DFT results

Task: estimate the RPBE on r²SCAN geometries result for a recoiling N atom in GaN in P63mc (wurtzite structure, bonded to 4 Ga, 192-atom cell at 0 K, kicked along [0.11 0.08 -0.19 -1], 10° from pointing at a bonded neighbour, on a line that passes 0.3 Å from the Ga atom 1.9 Å ahead, one trajectory after a recoil of 32.6 eV) (remark: not checked against measurements).
Answer: stored defect energy after relaxation 7.73 eV

Task: estimate the r²SCAN result for a struck W lattice atom in S2 W1 (2H structure, 6-fold S coordination, 150 atoms per simulation cell, 0 K, r2SCAN+rVV10 lattice, initial velocity ≈3° from [0001] and 48° from one of the atom's outgoing bond vectors, along a line missing the S 4.7 Å ahead by 0.2 Å, single 15.7 eV recoil event) (remark: not checked against measurements; run without spin, though a magnetic state lies lower).
Answer: stored defect energy after relaxation 8.28 eV